compound	space group	experiment	functional	remark	formation energy from the elements [eV per atom]
Y₆Zn₂Al₃In	I4mm	-	DFT-LDA	doubtful: it includes the strain energy of another functional's geometry	-0.4
MgPb₃Sn₂S₆	P3m1	-	PET-OMAD-S (machine-learned potential)	-	-0.7
Zr2Nb2AlGa	Cmcm	-	GGA-PBEsol	-	-0.4
BaHfIrAl	F-43m	-	BEEF-vdW	-	0.1
Ti₃Mo₂Ge₃C₈	P3m1	-	r²SCAN	-	0.2
LaNi3Cu2	P6/mmm	formation enthalpy = -128.3 kJ/mol (298 K)	r2SCAN+rVV10	-	-0.2
SrMnSnSb	Cmcm	-	HSE	-	-0.5
Ga₄Al₂PSb₅	P3m1	-	GGA-PBEsol	-	-0.1
Ag5Cu	Pmmm	-	r²SCAN	-	0.1
MoIr	P4/mmm	-	optB88-vdW	-	-0.3
Ca₃In₂As₄	C2/m	-	PET-OMat-S (machine-learned potential)	-	-0.8
Hf₃S₅Te	R3	-	rev-vdW-DF2	-	-1.6